At the MS-PBEl level, InAlAu₁₂Pd₂ (Cmmm, orthorhombic) (remark: doubtful: it includes the strain energy of another functional's geometry) shows an energy of mixing from PdAu6In and PdAu6Al in the I4/mmm structure of 6.256 meV/atom.